Simulation summary

formula  space group  theory  electronic density of states at the Fermi level N(E_F) [per eV per atom]
hexagonal intermetallic Ca3PtIn3Sn2  P-62m, hexagonal  r2SCAN  0.26